Computed values

crystal & case & theory & remark & long-range E$_m$ from the lowest-energy site in the +1 charge state [eV] \\
\hline
interstitial H in amorphous SnO2 & 156-atom sample no. 5 & r²SCAN & a learned potential made the glass; the activation energy is too high, to judge by measurements on In-Ga-Zn oxides & 1.09 \\
interstitial H in amorphous Sn-Zn oxide (Sn:Zn = 1:1) & 155-atom sample no. 6 & HISS & a learned potential made the glass; the activation energy is too high, to judge by measurements on In-Ga-Zn oxides & 1.29 \\